Task: estimate the ωB97M-V/SMD//B3LYP-D4 result for the second transition state in the aqueous cleavage of the Si-N bond of SiCl(OH)2-NHSiH3 (a cluster model of nitride with leftover Cl) by OH⁻ with N(CH3)4⁺ (3 further explicit waters, etchant at 1 mol/L, its parts already together, associative path; at this point: H transfer).
Answer: Si-N Wiberg bond order (bond to the leaving group) 0.52, intrinsic atomic orbital charge on the central Si 1.70 e and intrinsic atomic orbital charge on the leaving N -1.02 e